Simulation summary

crystal  space group  case  functional  result
AlPd7  #139  -0.8% biaxial strain in the (001) plane  r2SCAN  a-axis lattice constant 3.857 angstrom; lattice parameter c 15.78 angstrom; ρ_calc 10.92 g/cm^3; average nearest-neighbour interatomic distance 2.717 angstrom; shortest bond length from Pd to its first coordination sphere 2.713 angstrom; distance from palladium to the furthest atom in its first coordination sphere 2.815 angstrom
In2B2PAs3  Cm  -1.5% biaxial strain in the (010) plane  r2SCAN  a-axis lattice constant 13.52 angstrom; lattice parameter b 3.797 angstrom; lattice parameter c 6.653 angstrom; ρ_calc 5.448 g/cm^3; average nearest-neighbour interatomic distance 2.196 angstrom; shortest bond length from In to its first coordination sphere 2.494 angstrom